First-principles data

Q: What does r²SCAN give for Ni2Cu [I4/mmm]?
A: The DOS at the Fermi level is 0.68 per eV per atom.

Q: What does r²SCAN give for LaHfNbN$_{3}$ [No. 11]?
A: The DOS at the Fermi level is 0.31 per eV per atom.

Task: estimate the r²SCAN result for Y3Rh7Ge4 [C2/m].
Answer: DOS at the Fermi level 0.40 per eV per atom

Q: What does r²SCAN give for Sc$_{2}$AuSi$_{2}$ [No. 127]?
A: The DOS at the Fermi level is 0.47 per eV per atom.

Q: What does r²SCAN give for ScAg$_{4}$Zn$_{5}$ [No. 123]?
A: The DOS at the Fermi level is 0.36 per eV per atom.

Task: estimate the r²SCAN result for MgNi3N [Pm-3m].
Answer: DOS at the Fermi level 0.58 per eV per atom

Q: What does r²SCAN give for CaAgIn [No. 62]?
A: The DOS at the Fermi level is 0.37 per eV per atom.

Q: What does r²SCAN give for Ca2YSnO [P4/mmm]?
A: The DOS at the Fermi level is 0.49 per eV per atom.

Task: estimate the r²SCAN result for Zr$_{8}$C$_{4}$N$_{3}$ [No. 12].
Answer: DOS at the Fermi level 0.24 per eV per atom

Task: estimate the r²SCAN result for Ba$_{2}$AuGa$_{3}$Sn$_{4}$ [No. 115].
Answer: DOS at the Fermi level 0.30 per eV per atom

Q: What does r²SCAN give for Ni$_{2}$BeSi$_{2}$ [No. 164]?
A: The DOS at the Fermi level is 0.21 per eV per atom.

Task: estimate the r²SCAN result for Zr$_{3}$Mn$_{2}$ [No. 15].
Answer: DOS at the Fermi level 0.98 per eV per atom

Task: estimate the r²SCAN result for Zr$_{3}$Cu$_{4}$Sn$_{4}$ [No. 121].
Answer: DOS at the Fermi level 0.028 per eV per atom

Q: What does r²SCAN give for Mg$_{2}$Ag$_{7}$In$_{2}$ [No. 44]?
A: The DOS at the Fermi level is 0.27 per eV per atom.

Task: estimate the r²SCAN result for Sc$_{3}$Cu$_{2}$Zn$_{4}$ [No. 12].
Answer: DOS at the Fermi level 0.51 per eV per atom

Task: estimate the r²SCAN result for Hf$_{5}$AlPb$_{2}$ [No. 140].
Answer: DOS at the Fermi level 0.78 per eV per atom

Task: estimate the r²SCAN result for La4PtGa12 [Im-3m].
Answer: DOS at the Fermi level 0.25 per eV per atom

Q: What does r²SCAN give for Sc$_{2}$PtCu [No. 123]?
A: The DOS at the Fermi level is 0.65 per eV per atom.

Q: What does r²SCAN give for Ba$_{2}$Pt$_{6}$GaGe [No. 166]?
A: The DOS at the Fermi level is 0.49 per eV per atom.

Q: What does r²SCAN give for LaPtGa3 [I-4m2]?
A: The DOS at the Fermi level is 0.40 per eV per atom.

Q: What does r²SCAN give for ZrRhGa [P-62m]?
A: The DOS at the Fermi level is 0.59 per eV per atom.

Task: estimate the r²SCAN result for Sc$_{6}$CO$_{2}$N$_{3}$ [No. 12].
Answer: DOS at the Fermi level 0.14 per eV per atom

Task: estimate the r²SCAN result for Al$_{5}$S$_{8}$ [No. 216].
Answer: DOS at the Fermi level 0.37 per eV per atom

Q: What does r²SCAN give for CrCo$_{5}$Ga$_{4}$ [No. 123]?
A: The DOS at the Fermi level is 0.38 per eV per atom.